DFT results

When an M-phase (P21/c) Hf0.5Zr0.5O2 (111) film with 6 layers of metal ions and vacuum on both sides (Hf and Zr in alternate planes, bare, doped with 1 Si for Hf per 49 Å² cell, dopants in the outermost cation layer) is calculated with LDA on r²SCAN+rVV10 geometries (remark: not checked against measurements; includes a lasting rearrangement of the host), the energy of solution of silicon from α-cristobalite, releasing monoclinic HfO2 is 0.099 eV per Si and the doping-induced shift of the dopant-side vacuum level relative to the far-side vacuum level is 0.30 eV. We ran one-shot HSE06 on r²SCAN+rVV10 orbitals and geometries on an unsupported (111) nanosheet comprising 6 cationic layers of orthorhombic Pca21-ZrO2 (polar axis c, with 1 × (OH⁻ added on the positive face and H⁺ added on the negative face), doped with 1 Si for Zr per 46 Å² cell, dopants in the outermost cation layer at the polarization's negative face) (remark: not checked against measurements; includes a lasting rearrangement of the host) and found that its energy of solution of silicon from α-cristobalite, releasing monoclinic ZrO2 is 0.815 eV per Si.